compound  space group  case  theory  result
monoclinic Sc3InO6  Cm  biaxially strained by +2.4% in the (010) plane  DFT (PBEsol)  mean electron mass 0.58 m_e
orthorhombic NiPtCo2  Cmmm  -  PET-OMat-S (machine-learned potential)  volume 12 Å³/atom
tetragonal ordered Ba0.5Sr0.5TiO3  P4/mmm  biaxially strained by -0.75% in the (100) plane  DFT (PBEsol)  volume 12 Å³/atom
CdZnTe2  I-42d  -  DFT (PBE)  energy relative to the P-4m2 structure -8.02 meV/atom